Formula & Space group & System & Method & Remark & Relative energy vs. P$\bar{3}$m1 ordering [meV atom⁻¹] \\
\hline
trigonal AlGaN$_{2}$ & P3m1 & - & PET-OMAD-S+D3(BJ) (machine-learned potential) & - & 2.646 \\
Ni2AuCuSn4 & P312 & - & HSE12s & doubtful: it includes the strain energy of another functional's geometry & 7.957 \\
MnFe & P-6m2 & P-6m2 order with 56% unlike pairs & MACE-MPA-0 (machine-learned potential) & - & 79.57 \\
Pd2AuCuSn4 & P312 & - & rev-vdW-DF2 & doubtful: it includes the strain energy of another functional's geometry & 11.18 \\